| Crystal | Space group | System | Method | Remark | Result |
|---|---|---|---|---|---|
| rhombohedral Cs₅CuBi₂ | R-3m, rhombohedral | - | r2SCAN | - | average electron effective mass 0.19 mₑ |
| orthorhombic CaMgLaPt₂ | F222, orthorhombic | - | r2SCAN | - | V/N 23.4 Å³/atom |
| orthorhombic CrRh(100) surface | Cmmm, orthorhombic | film 11.4 angstroms in thickness | vdW-DF-C09 | - | DOS within ~0.2 eV of EF 1.399 states/eV per atom |
| CsBeCl3 | C2/m | - | PBEsol | - | calculated lowest direct bandgap 5.939 eV |
| chalcopyrite silver gallium selenide | I-42d, tetragonal | Cd incorporated on the Ag sublattice (CdAg), substituted fraction x = 1/8 | r2SCAN | - | energy of substitution 0.31 eV |
| cubic VPt₃ | Pm-3m, cubic | Hf incorporated on the Pt sublattice (Hf_Pt), substituted fraction x = 1/24 | PBEsol | - | DOS within ~0.4 eV of EF 1.027 states/eV per atom; spin polarization near EF 60.50 %; cell spin magnetic moment 12.93 μB; highest spin moment of any atom 1.563 μB |
| CdHg3ZnS5 | Cm | Ga substituting for Hg (site 3 of 3), 1 in 9 | PBEsol | - | calculated occupied-unoccupied gap 0.000 eV |
| Ga4GeSb2Se | I-42m | Bi substituting for Sb, 1 in 10 | HSE06 | - | calculated largest energy gap near the Fermi level 0.663 eV; calculated occupied-unoccupied gap 0.663 eV |
| Rb₂LiCrI₆ | - | (10-10) slab, ~14 Å thick, indexed on the ordered crystal's axes, outermost I replaced by Br | PBEsol | - | highest spin moment of any atom 2.935 μB |
| trigonal CaAg₂S₂(11-20) surface | P-3m1, trigonal | film 10.3 angstroms in thickness | MS2 | doubtful: it includes the strain energy of another functional's geometry | surface energy 0.66 J/m2 |
| tetragonal Cu₂CdO₄ | I4₁/a, tetragonal | In incorporated on the Cd sublattice (InCd), substituted fraction x = 1/4 | r2SCAN+SOC | - | energy of substitution -1.61 eV |
| orthorhombic IrRh₂In₃(010) surface | Cmmm, orthorhombic | film 6.6 angstroms in thickness | HSE06 | - | DOS within ~0.2 eV of EF 0.374 states/eV per atom |
| monoclinic Hf₈C₂N₃ | C2/m, monoclinic | neutral missing N atom (VN) (site 1 of 2), 26-atom simulation cell | r2SCAN | - | DOS within ~0.4 eV of EF 0.463 states/eV per atom |
| Fe6PdNi5 | Cmmm | (010) surface, 15.9 Å film | HSE12s | - | calculated E_gap 0.00 eV |
| monoclinic LiYbW₂O₈ | P2/c, monoclinic | Br incorporated on the O sublattice (BrO) (site 1 of 4), substituted fraction x = 1/32 | r2SCAN | doubtful: it includes the strain energy of another functional's geometry | energy of substitution 5.52 eV |
| orthorhombic FeZnSnO₄ | Imma, orthorhombic | - | HISS | - | highest spin moment of any atom 3.606 μB |